A surface Zn atom (bonded to 4 O; 1.2 Å below the adsorbate-free surface's top heavy atom; one of 5 alike) beside reacted SiHMe3 (split into C3H9Si (on O) and H (on Zn)) on hydroxylated wurtzite ZnO(0001), with 5.6 bridging OH per nm² (coverage 0.92 per nm²) was studied in r²SCAN ΔSCF on r²SCAN+rVV10 geometries (remark: its lab check passed, but had no case like this; the slab has an unscreened polarization field; the slab's own field lowers the top's lines by roughly 0.2 eV against the substrate's; other products may be lower), where its Zn 2p3/2 BE shift from the substrate signal equals 0.54 eV and its initial-state component of the Zn 2p3/2 binding energy shift with respect to the substrate line equals 0.29 eV.